Calculated properties

Within HSE06@PBE, the (100) surface of Cd3SSeTe in Imm2 (8.9 Å thick) is found to have a calculated smallest direct gap of 1.822 eV.